Simulation summary

* Ba4Nb4O11 (space group P4/mmm), (110) surface: r²SCAN specific surface energy 1.2 J m-2
* beta-Ga2Se3 (space group Cc): HSE heat of formation -0.7 eV atom⁻¹ [experiment: Ga2Se3 (cubic, F-43m): formation enthalpy -408.8 kJ/mol, or -0.8474 eV/atom (298 K)]
* Ag2ZnSiTe4 (space group I-4): r²SCAN+rVV10 atomic volume 29 A^3/atom
* Sr4CoNbO8 (space group Cmmm): GW (G0W0 from HSE06) calculated E_gap 4.1 eV
* NbTe4 (space group P4/mcc): r²SCAN+rVV10 magnetic moment per atom 0.0 μB/atom
* ZrRhSb (space group F-43m), (111) surface: r²SCAN+rVV10 (remark: may be polar) specific surface energy 2.1 J m-2
* Sn5Se6 (space group C2/m), (131) surface: r²SCAN work function 4.7 eV
* Li2Cd2O3 (space group C2/m): r²SCAN atomic volume 12 A^3/atom
* SiBr2Cl2 (space group C2/c): DD-RSH-CAM with spin-orbit coupling calculated E_gap 7.7 eV
* Al5As2PSe3 (space group Pmm2): HSE calculated smallest direct band-gap energy E_g,dir 1.95 eV
* SnTe (space group Pnma): AFQMC on cohesion (with the RPA's size correction) atomisation energy per atom calculated with AFQMC 3.181 eV atom⁻¹, fraction of the cohesive energy due to electron correlation 62 % [experiment: SnTe (Fm-3m): cohesive energy 568 kJ/mol (heats of formation)]
* Fe11O12 (space group P-1): r²SCAN+U+rVV10 heat of formation -1.5 eV atom⁻¹